Computed values

Q: What does r2SCAN-D4//ωB97X-D3(BJ) give for the gas-phase dissociative ionization e⁻ + InMe(NMe3) → In(NMe3) + CH3⁺ + 2 e⁻ (remark: not checked against measurements)?
A: The thermochemical threshold at 0 K is 12.24 eV.

Q: What does ωB97M-V//ωB97X-D3(BJ) give for gas-phase ZrF4⁺ production via e⁻ + ZrF4(NH3) → ZrF4⁺ + NH3 + 2e⁻ (remark: not checked against measurements)?
A: The thermochemical threshold at 0 K is 14.76 eV.

Q: What does PBE0-D3(BJ)//ωB97X-D3(BJ) give for the gas-phase reaction e + SOF4 → SF4 + O⁺ + 2e (remark: not checked against measurements)?
A: The thermochemical threshold at 0 K is 17.48 eV.

Task: estimate the PBE0-D3(BJ)//ωB97X-D3(BJ) result for the gas-phase reaction e + AlH3(OH2) → AlH2(OH2) + H⁺ + 2e (remark: not checked against measurements).
Answer: thermochemical threshold at 0 K 17.14 eV

Q: What does PBE0-D3(BJ)//ωB97X-D3(BJ) give for the gas-phase dissociative ionization e⁻ + RhCp(C2H4) → RhCp⁺ + C2H4 + 2 e⁻ (remark: not checked against measurements)?
A: The thermochemical threshold at 0 K is 8.39 eV.

Task: estimate the ωB97M-V//ωB97X-D3(BJ) result for the gas-phase dissociative ionization e⁻ + Sb(iPr)Cl2 → Sb(iPr)Cl + Cl⁺ + 2 e⁻ (remark: not checked against measurements).
Answer: thermochemical threshold at 0 K 16.45 eV

Q: What does r2SCAN-D4//ωB97X-D3(BJ) give for the gas-phase dissociative ionization e⁻ + NiCl2(NHMe2) → NiCl(NHMe2)⁺ + Cl + 2 e⁻ (remark: not checked against measurements; an electronic state is unsure)?
A: The thermochemical threshold at 0 K is 11.00 eV.

Q: What does ωB97M-V//ωB97X-D3(BJ) give for the electron-induced heterolytic dissociation Mo(CO)3(PH3) → Mo(CO)3⁻ + PH3⁺ in the gas phase (remark: not checked against measurements)?
A: The thermochemical threshold at 0 K is 9.98 eV.

Q: What does r2SCAN-D4//ωB97X-D3(BJ) give for the O-loss channel forming VOCl⁻ in DEA to gaseous VO2Cl (remark: not checked against measurements)?
A: The thermochemical threshold at 0 K is 4.04 eV.

Task: estimate the PBE0-D3(BJ)//ωB97X-D3(BJ) result for the gas-phase dissociative ionization e⁻ + InMe(NH2)2 → In(NH2)2 + CH3⁺ + 2 e⁻ (remark: not checked against measurements).
Answer: thermochemical threshold at 0 K 12.61 eV

Task: estimate the ωB97M-V//ωB97X-D3(BJ) result for the gas-phase ion-pair formation e⁻ + Hf(EtCp)(NMe2) → Hf(NMe2)⁺ + EtCp⁻ + e⁻ (remark: not checked against measurements; spin-contaminated).
Answer: thermochemical threshold at 0 K 8.39 eV

Q: What does B2GP-PLYP-D3(BJ)//ωB97X-D3(BJ) give for dissociative ionization of gas-phase SnH3F by electron impact to give SnH2F⁺ + H + 2e⁻ (remark: not checked against measurements)?
A: The thermochemical threshold at 0 K is 11.15 eV.

Task: estimate the B2GP-PLYP-D3(BJ)//ωB97X-D3(BJ) result for the gas-phase dissociative electron attachment e⁻ + ZrMe4 → ZrMe3 + CH3⁻ (remark: not checked against measurements).
Answer: thermochemical threshold at 0 K 3.23 eV

Q: What does PBE0-D3(BJ)//ωB97X-D3(BJ) give for the gas-phase ion-pair formation e⁻ + Hdmamp → CH3C(CH2)(CH3)OH⁺ (rearranged) + NMe2⁻ + e⁻ (parent molecule: 1-dimethylamino-2-methyl-2-propanol) (remark: not checked against measurements)?
A: The thermochemical threshold at 0 K is 8.60 eV.

Q: What does r2SCAN-D4//ωB97X-D3(BJ) give for the gas-phase dissociative electron attachment e⁻ + Si(CF3)2 → Si(CF3)⁻ + CF3 (remark: not checked against measurements)?
A: The thermochemical threshold at 0 K is 0.68 eV.

Task: estimate the PBE0-D3(BJ)//ωB97X-D3(BJ) result for the gas-phase DEA process e⁻ + Mo(PF3) → Mo + PF3⁻ (remark: not checked against measurements; a ground state's spin is unsure).
Answer: thermochemical threshold at 0 K 0.38 eV

Q: What does r2SCAN-D4//ωB97X-D3(BJ) give for the gas-phase ion-pair formation e⁻ + MoCl4(OiPr) → MoCl4⁻ + OiPr⁺ (rearranged) + e⁻ (remark: not checked against measurements)?
A: The thermochemical threshold at 0 K is 5.65 eV.

Task: estimate the B2GP-PLYP-D3(BJ)//ωB97X-D3(BJ) result for the gas-phase ion-pair formation e⁻ + W(SiMe3)F5 → WF5⁻ + SiMe3⁺ + e⁻ (remark: not checked against measurements).
Answer: thermochemical threshold at 0 K 5.95 eV

Task: estimate the CCSD(T)//ωB97X-D3(BJ) result for the gas-phase dissociative ionization e⁻ + InH2(SMe) → InH(SMe) + H⁺ + 2 e⁻ (remark: not checked against measurements).
Answer: thermochemical threshold at 0 K 16.59 eV

Q: What does ωB97M-V//ωB97X-D3(BJ) give for gas-phase GaCl⁺ production via e⁻ + GaCl(PH3) → GaCl⁺ + PH3 + 2e⁻ (remark: not checked against measurements)?
A: The thermochemical threshold at 0 K is 10.04 eV.

Task: estimate the B2GP-PLYP-D3(BJ)//ωB97X-D3(BJ) result for the gas-phase dissociative electron attachment e⁻ + Hf(NMe2)2(OMe) → Hf(NMe2)2⁻ + OCH3 (remark: not checked against measurements).
Answer: thermochemical threshold at 0 K 5.06 eV

Task: estimate the ωB97M-V//ωB97X-D3(BJ) result for the gas-phase reaction e + Co(O)H → CoH + O⁺ + 2e (remark: not checked against measurements).
Answer: thermochemical threshold at 0 K 17.44 eV

Q: What does ωB97M-V//ωB97X-D3(BJ) give for dissociative electron attachment to gas-phase RuI2(CO) yielding I⁻ and RuI(CO) (remark: not checked against measurements; a ground state's spin is unsure)?
A: The thermochemical threshold at 0 K is -0.64 eV.

Task: estimate the ωB97M-V//ωB97X-D3(BJ) result for the gas-phase dissociative electron attachment e⁻ + TaF5(OH2) → TaF4(OH2)⁻ (as loosely held pieces) + F (remark: not checked against measurements).
Answer: thermochemical threshold at 0 K 4.51 eV